Computed values

At the rev-vdW-DF2 level, MgGe₃O₄ [P4mm] shows an enthalpy of formation of -1.51 eV atom⁻¹.